crystal; case; functional; ZPE correction to E_a (adsorbed state → TS) [eV]; ΔE_ZPE of the transition state vs. separated reactants [eV]; zero-point energy correction to the adsorption energy prior to reaction [eV]; zero-point energy correction to the reaction energy relative to the separated reactants [eV]
α-quartz SiO2(10-10) with 7.6 × 10¹⁴ vicinal silanols cm⁻²; etch step (*O)3SiF + H2O(g) → (*O)2SiF(OH) + *OH (H2O breaking the Si-O back bond), 1.31 nm² surface cell; r2SCAN+rVV10; -0.10; 0.02; 0.11; 0.10